{"formula": "Pt6Ni5P", "sg": "Immm", "case": "(010) surface, 10.4 Å film", "xc": "DFT-HSE06", "remark": "doubtful: it includes the strain energy of another functional's geometry", "specific surface energy [J/m2]": 2.06}
{"formula": "WMn2Si", "sg": "P4/mmm", "case": "Al substituting for Si, 1 in 8", "xc": "PET-OMat-S (machine-learned potential)", "ΔE_sub [eV]": 0.10}
{"formula": "In6PAs5", "sg": "R3", "case": "neutral arsenic monovacancy (VAs) (site 1 of 3), 24 atoms per supercell", "xc": "DFT-PBEsol", "calculated HOMO-LUMO gap [eV]": 0.000}
{"formula": "Ba2Cu2Cd2S5", "sg": "C2/m", "case": "(100) facet, 13.2-Å-thick slab", "xc": "DFT-HSE06", "specific surface energy [J/m2]": 0.44}
{"formula": "W2TlInO2Br8", "sg": "P-1", "xc": "rev-vdW-DF2", "remark": "doubtful: it relaxed to a cell whose proportions differ from the given one's by over 8%", "volume per atom [A^3/atom]": 26.0}
{"formula": "MgBeZn2Te4", "sg": "P3m1", "xc": "DFT-HSE06", "ΔE_f [eV atom⁻¹]": -0.64}
{"formula": "Y3GaO", "sg": "Cmcm", "xc": "optB88-vdW", "density of states within about 0.4 eV of the Fermi energy [states/eV per atom]": 0.753}
{"formula": "In2GaAlP4", "sg": "Pm", "case": "neutral Al vacancy (site 2 of 2), 32-atom cell, from the pure elements", "xc": "PET-MAD-S 1.6 (machine-learned potential)", "remark": "doubtful: the cell, or its vacuum, may be too small for this result", "defect formation enthalpy ΔH_f [eV]": 3.83}
{"formula": "NbPt3", "case": "(100) thin film, thickness ≈ 9 Å, Au substituted for the outermost Pt", "xc": "rMS-RPBEl", "density of states within about 0.2 eV of the Fermi energy [states/eV per atom]": 0.562}
{"formula": "ZrCuGa", "sg": "P-6m2", "case": "(11-20) facet, 4.1-Å-thick slab", "xc": "r2SCAN+D3(BJ)-ATM", "density of states within about 0.2 eV of the Fermi energy [states/eV per atom]": 1.151}
{"formula": "FeNiPt", "sg": "Cmcm", "xc": "GAM", "density of states within about 0.4 eV of the Fermi energy [states/eV per atom]": 0.737, "spin polarization near E_F [%]": -60.77, "maximum local spin moment [Bohr magnetons]": 3.198}
{"formula": "Ti4CuAg5", "sg": "Amm2", "xc": "HISS", "density of states within about 0.4 eV of the Fermi energy [states/eV per atom]": 0.390, "spin polarization near E_F [%]": -2.28, "maximum local spin moment [Bohr magnetons]": 1.293}